Simulation summary

crystal  symmetry  functional  remark  magnetization M [μ_B/atom]
yttrium platinum chromium oxide YPtCrO5  P-1, #2  r²SCAN+U  the magnetic order is undecided  0.1
zircon scandium orthovanadate  -  r²SCAN  -  0.0
Ni-Pd compound Ni2Pd3  P4/nmm, #129  r²SCAN  -  0.5
platinum aluminum germanide PtAl4Ge5  P-4m2, #115  r²SCAN  -  0.0
copper niobium oxide CuNbO4  P2_1/c, #14  r²SCAN  -  0.0
Ba-Ti-Cu compound BaTi4Cu2  P4_2/mnm, #136  r²SCAN  -  0.0
CoNb4SiTe2Se2  Ibam, #72  r²SCAN+rVV10  -  0.0
TiMo2Mn2Ru4Zn2Sb  I4/mmm, #139  r²SCAN  -  0.0
sodium lithium sulfide NaLiS  P-62m, #189  r²SCAN+rVV10  -  0.0
lithium aluminum disulfide (LiAlS2)  Pna2_1, #33  r²SCAN  -  0.0
Nb8C  P21  r²SCAN  -  0.0
Tm5ZrMnCo9Si2  P3m1, #156  r²SCAN  4f moments left out  0.4
yttrium boride Y4B3  P2_1/c, #14  r²SCAN  -  0.0
tin tantalum oxide SnTaO4  C2/c, #15  r²SCAN+rVV10  -  0.0
Nb-Fe-Ru compound Nb2Fe3Ru  P6_3/mmc, #194  r²SCAN  -  0.0
lanthanum nickel selenide La2Ni2Se5  C2, #5  r²SCAN+rVV10  -  0.0